Simulation summary

Tc on Ga's site in wurtzite GaN [P63mc] (charge +1, spin 1/2, about Cs symmetry, nucleus: Ga with 4 N at 1.94 to 1.97 Å, 3.28 Å from the atom with the most spin, mean of 2 alike) was studied in PBEsol on HSE06 geometries (remark: the isotropic part lacks core polarization), where its gallium-69 contact hyperfine constant equals 8.44 MHz and its Ga-69 dipolar hyperfine constant A_dip (A∥ = A_iso + 2A_dip) equals 1.83 MHz.